According to DFT-PBEsol, RbNaLi2Se2 (#99) has a bulk modulus B of 23 GPa.

At the DFT-PBEsol level, ordered Mg0.25Zn0.75O (#166) (under an applied pressure of 2 GPa) shows an average volume per atom of 9.5 A^3/atom.

At the DFT-PBEsol level, RbLaTl2I6 (#146) shows a bulk modulus B of 11 GPa.

At the vdW-DF2 level, CdV2Te4 (#12) shows a formation energy from the elements of -0.24 eV per atom.

According to DFT-PBEsol, GaAl2BP4 (#6) has a lowest ω_opt(Γ) (< 0 if imaginary) of 106.7 cm^-1.

At the AM05 level, Mg2Cd3Se2S3 (#8) (remark: doubtful: it includes the strain energy of another functional's geometry) shows a mixing energy relative to Mg2Cd3Se5 and Mg2Cd3S5 in the Cm structure of 3.279 meV atom⁻¹.

According to DFT-PBEsol, RhCu4Al5 (#123) has a lowest ω_opt(Γ) (< 0 if imaginary) of 78.78 cm^-1.

As measured, NiTiO3 (R-3) has a formation enthalpy of -1202.4 kJ/mol (298 K). At the optB88-vdW level, ilmenite NiTiO3 (#148) (remark: not the ground state; doubtful: it includes the strain energy of another functional's geometry) shows a formation energy from the elements of -2.40 eV per atom.

According to DFT-HSE06, MgLaScIn (#44) has an electronic density of states near the Fermi level (within about 0.4 eV) of 0.565 states/eV per atom.

At the MACE-MPA-0 (machine-learned potential) level, Pb2GeSn (Pmm2) (at 3 GPa) (remark: without LO-TO splitting) shows a top zone-centre optical mode of 209 cm^-1.

According to DFT-r2SCAN, MgNi2Al (P63/mmc) has a formation energy from the elements of -0.30 eV per atom.

According to DFT-PBEsol, BaCuGaSn2 (#107) has a stiffness matrix element C33 of 93.51 GPa, a stiffness matrix element C44 of 44.04 GPa, a polarization-averaged intraband plasma energy of 5.153 eV, a ħω_p,ab of 5.757 eV, a Drude plasma energy ħω_p along the c axis of 3.658 eV and a direction-averaged ρλ of 16.51 10⁻¹⁶ Ω m².